According to DD-PBE0 on HSE06 geometries, a Fe-for-Ga substitution complexed with an Al-for-Ga substitution in monoclinic gallium oxide (charge 0, spin 5/2, on the Ga site with 6 O at a mean 2.00 Å and the Ga site with 6 O at a mean 2.00 Å, about C1 symmetry, nucleus: Ga with 4 O at 1.83 to 1.86 Å, 3.3 Å from the atom with the most spin) (remark: the isotropic part lacks core polarization) has an isotropic ⁶⁹Ga hyperfine coupling a of 4.85 MHz and an axial ⁶⁹Ga hyperfine coupling b (A∥ = a + 2b) of 0.73 MHz.
According to r2SCAN on HSE06 geometries, a Ca-for-Ga substitution in wurtzite gallium nitride (#186) (charge 0, spin 1/2, about Cs symmetry, nucleus: Ga with 4 N at 1.92 to 1.98 Å, 1.98 Å from the atom with the most spin) (remark: the isotropic part lacks core polarization; in a test radical the isotropic part was over 25% off the all-electron value) has an isotropic ⁶⁹Ga hyperfine coupling a of -84.0 MHz and an axial ⁶⁹Ga hyperfine coupling b (A∥ = a + 2b) of -2.18 MHz.
According to PBEsol on HSE06 geometries, Tc on Ga's site in zinc-blende GaP (F-43m) (charge -1, spin 1/2, about C3v symmetry, nucleus: Ga with 4 P at 2.37 Å, 3.81 Å from the atom with the most spin, mean of 6 alike) (remark: the isotropic part lacks core polarization) has an isotropic ⁶⁹Ga hyperfine coupling a of 25.7 MHz and an axial ⁶⁹Ga hyperfine coupling b (A∥ = a + 2b) of 0.91 MHz.
At the r2SCAN on HSE06 geometries level, a W interstitial in zinc-blende gallium arsenide (charge +2, spin 1, about C3v symmetry, nucleus: Ga with 4 As at 2.44 to 2.48 Å, 4.72 Å from the atom with the most spin, mean of 6 alike) (remark: the isotropic part lacks core polarization; in a test radical the isotropic part was over 25% off the all-electron value) shows an isotropic ⁶⁹Ga hyperfine coupling a of 8.59 MHz and an axial ⁶⁹Ga hyperfine coupling b (A∥ = a + 2b) of 0.93 MHz.